[DD-r²SCANH with spin-orbit coupling] hexagonal Mg8ZnN6 (#193): E_g^dir − E_g (DD-r2SCANH) = 0.00 eV
[DFT (r2SCAN)] Mn2Co3Ga (Cmmm): elastic shear modulus = 100 GPa, elastic modulus (E) = 249 GPa
[DFT (r2SCAN)] monoclinic Bi4Al7CrO18 (#3): atomic volume = 12.1 Å³/atom
[r²SCAN, quasi-harmonic to first order] C40 NbSi2 (P6222): direction-averaged linear expansion coefficient α_L(300 K) computed with the r2SCAN functional = 7.2 ppm/°C, mean α_L (r²SCAN, 300–1000 K) = 8.0 ppm/°C, r2SCAN Grüneisen parameter γ at 300 K = 1.56, r2SCAN thermal pressure coefficient at 300 K = 3.87 MPa/K; vs experiment: linear thermal expansion coefficient = 11.7 10⁻⁶/K (273 to 1473 K)
[DFT (r2SCAN)] orthorhombic Y2Cu2Ge3 (#63): bulk modulus = 102 GPa
[DFT (r2SCAN)] orthorhombic Zr4BN (#65), (110) facet: E_surf = 1.85 J/m^2
[DFT (PBEsol)] monoclinic In2Te2Se (#9), temperature: 300: largest principal value of the PBEsol BTE lattice thermal conductivity tensor at 300 K = 1.51 W/(m K), orientation-averaged κ_ph at 300 K with all elements monoisotopic, from PBEsol Boltzmann transport = 1.20 W/(m K), relative contribution of four-phonon processes to the scattering of heat-carrying modes at 300 K, from the Boltzmann transport equation with the PBEsol functional = 23.2 %, phonon mean free path at 50% cumulative lattice thermal conductivity at 300 K (BTE, PBEsol) = 33.9 nm, a-axis lattice thermal conductivity at 300 K (BTE, PBEsol) = 1.37 W/(m K), κ_ph,b (300 K, PBEsol BTE) = 0.85 W/(m K)
[r²SCAN with the coupling to phonons] rhombohedral Cs2AgCd (#160): γ (r2SCAN) = 8.53 mJ/(mol K²)
[DFT (r2SCAN)] YWN2 (Pnma), (110) surface: work function Φ = 3.43 eV
[linear response in r²SCAN] BaCuGa (P63/mmc), spin-orbit: if heavy: total EPC strength = 0.712
[HSEsol] tetragonal CuMg2GaSe4 (#121): atomic volume = 23.6 Å³/atom
[r²SCAN+rVV10] tetragonal Y5GaTe4 (#87): width of the photon-energy range with indefinite permittivity = 0.00 eV, C* = 6, lightness index L* = 64, a* (redness/greenness) = -1, yellowness (b*) = 5, smallest principal value of ħω_p = 3.33 eV
[DFT-LDA] Li2Sm2Si3 (Cmcm): reflectance at a wavelength of 58.4 nm from time-dependent density functional theory = 0.70 %, reflectance at a wavelength of 30.4 nm from time-dependent density functional theory = 0.71 %, 1/α at 58.4 nm (TDDFT) = 40.6 nm, 1/α at 30.4 nm (TDDFT) = 35.5 nm
[harmonic phonons (r²SCAN+U, with PBEsol+U's Born charges)] monoclinic CuVSbO6 (#7): softest zone-centre optic mode frequency (r²SCAN+U, negative when imaginary) = 88 cm^-1, r2SCAN+U maximum zone-center phonon frequency without the nonanalytic correction = 834 cm^-1, r2SCAN+U frequency of the lowest cell-doubling zone-boundary phonon (imaginary modes listed as negative) = 57 cm^-1, frequency of the most unstable phonon mode from r²SCAN+U (negative, or 0 if all modes are stable) = 0 cm^-1, highest lattice vibrational frequency from r2SCAN with a Hubbard U correction = 848 cm^-1, ⟨ω_ph⟩ (r2SCAN+U) = 383 cm^-1
[DFT (r2SCAN)] Cr3Si-type Mo3Sn: atomic volume = 16.5 Å³/atom
[isotropic Eliashberg theory in PBEsol] TaGe (Pnma): isotropic Eliashberg T_c = 9.0 K
[DD-r²SCANH with spin-orbit coupling] GaAs: E_g^dir − E_g (DD-r2SCANH) = 0.00 eV
[DFT (r2SCAN)] tetragonal Au2ZnAl (#99): net magnetic moment μ = 0.00 μB per atom
[G0W0@r²SCAN, with spin-orbit coupling where it matters, at 300 K] alpha-BiTaO4: G0W0 electron density-of-states effective mass = 2.59 m_e
[DFT (r2SCAN)] Cr2AlB2 (Cmmm), (111) surface: E_surf = 2.40 J/m^2
[r²SCANh] orthorhombic Ra5Nb2O10 (#36): net magnetic moment μ = 0.00 μB per atom
[DFT (r2SCAN)] Al6C3N2 (R-3m): bulk modulus = 178 GPa
[DFT (r2SCAN)] hexagonal CoGa2Al6 (#189), (10-12) facet, no spin: work function Φ = 4.23 eV
[DFT (r2SCAN)] cubic GaCr4Te8 (#216): bulk modulus = 40 GPa
[r²SCAN+U] monoclinic NiMnV4O12 (#5): elastic shear modulus = 32 GPa, elastic modulus (E) = 82 GPa
[DFT (r2SCAN)] monoclinic Ti2V3C5 (#12): E_f = -0.71 eV atom⁻¹
[DFT (r2SCAN)] monoclinic ordered Mg0.2Hg0.4Cd0.4Te (#8): net magnetic moment μ = 0.00 μB per atom
[DFT (r2SCAN)] antiperovskite Ca3BiN: r2SCAN Boltzmann-transport lattice thermal conductivity κ_l along the best-conducting direction at 300 K = 5.11 W/(m K), κ_L/κ_L,bulk for a grain size of 50 nm (r2SCAN, 300 K) = 66.2 %
[DFT (r2SCAN)] orthorhombic Ca2LaCu6 (#74): atomic volume = 18.8 Å³/atom
[DFT (r2SCAN)] BaAu2Bi2 (P21/m): E_f = -0.57 eV atom⁻¹
[r²SCAN+rVV10] monoclinic Ba3Zn2As4 (#12): degree of current spin polarization (negative when minority-spin dominated) = 0.00 %, Fermi velocity (RMS average) = 3.18 10⁵ m/s, lowest intraband plasma frequency over all polarization directions = 0.23 eV, ρλ = 181.2 10⁻¹⁶ Ω m², best-axis ρλ product = 116.3 10⁻¹⁶ Ω m², plasma frequency along the a axis = 0.51 eV
[DFT (r2SCAN)] monoclinic YHf3N4 (#12), (101) facet: work function Φ = 1.84 eV